m-Hf0.5Zr0.5O2 (110) slab in vacuum (P21/c, 8 cation layers), hafnium and zirconium occupying alternate planes, 3 H2O added to each face of the 38 Å² cell | r2SCAN+rVV10 (remark: not checked against measurements; sensitive to the arrangement of H; the k-mesh can miss a band edge) | ionization potential (IP) at the face with the higher vacuum level: 6.25 eV | ionization potential (IP) at the face with the lower vacuum level: 6.14 eV | electron affinity referenced to the higher of the slab's two vacuum levels: 1.75 eV | electron affinity (E_vac − E_C), lower-E_vac surface: 1.64 eV | calculated VBM–CBM gap (counting any surface states): 4.49 eV
gaseous InCl(PH3), name: chloro(phosphine)indium | ωB97M-V//ωB97X-D3(BJ) (remark: not checked against measurements) | ionization energy without geometry relaxation: 8.90 eV | adiabatic ionization energy: 8.30 eV | vertical EA: 0.24 eV | EA_ad: 0.37 eV | anion VDE: 0.46 eV